Ti2FeIr (P4/mmm) was studied in r²SCAN, where its incompressibility equals 192 GPa.
HgCd3Te4 (P-43m) was studied in a fit to the RPA's screening (on r²SCAN's bands), where its inverse screening length equals 1.12 Å⁻¹.
YHf3N5 (C2/m) was studied in r²SCAN, where its volume per atom equals 12.6 Å³/atom.
Sc2GaB2 (Pmmm) was studied in PET-OMat, harmonic, on a structure that the potential relaxed and DFT didn't, where its lowest zone-center optical phonon frequency (MLIP, imaginary shown as negative) equals 15 cm-1, its MLIP highest zone-center phonon frequency without the non-analytical correction equals 773 cm-1, its lowest vibrational wavenumber among modes that double the unit cell (machine-learned force field, negative when imaginary) equals -16 cm-1, its largest imaginary phonon frequency from a machine-learning potential (given as negative, 0 if none) equals -16 cm-1 and its maximum phonon frequency (machine-learning potential) equals 782 cm-1.